Simulation summary

r2SCAN+rVV10 gives SrGa2Te4 (space group Cccm) a shear modulus of 17.9 GPa and a Young's modulus of 44.3 GPa. r2SCAN gives Co2VSi (space group Fm-3m) a shear modulus of 110 GPa and a Young's modulus of 287 GPa.